1. amorphous HfO2 with 6.7 OH per nm², reaction C2H5S2* + H* → ethanedithiol at a full inhibitor layer of 1,2-ethanedithiol (bound by ethanedithiol + OH* → C2H5S2* + H2O; 3.3 per nm²), 1.19 nm² cell: transition-state theory on HSE06-D3(BJ)//r2SCAN+rVV10 (remark: r2SCAN+rVV10 missed its lab check on layers' densities and losses; one patch of a glass that a learned potential made; the loss may only thin the layer) log10 of the net rate per site in s⁻¹, ignoring competing reactions (150 °C) -5.0, log10 of the net rate per site in s⁻¹, ignoring competing reactions (250 °C) -0.5, log10 of the net rate per site in s⁻¹, ignoring competing reactions (350 °C) 2.4, log10 of the net rate per site in s⁻¹, ignoring competing reactions (450 °C) 4.6